Simulation summary

V_O+NH near the interface of amorphous Al₂O₃ on amorphous InGaZnO₄, a-InGaZnO₄ side of interface 1, d = 1.5 Å / r2SCAN (remark: one site in one model; a metastable level in HSE06; the glass itself may hold the carrier; the same calculation in HSE06 missed its lab check) / E_t − E_v (+3/+2), a-InGaZnO₄: 0.13 eV / E_t − E_v (+1/0), a-InGaZnO₄: 0.29 eV
near-interfacial V_O defect with one N atom added, a-SiO₂ on a-InGaZnO₄, a-InGaZnO₄ side of interface 2, d = 1.2 Å / TASK (remark: one site in one model; the glass itself may hold the carrier; includes a wider rearrangement of the stack; the same calculation in HSE06 missed its lab check) / E_t − E_v (+2/0), a-InGaZnO₄: 0.03 eV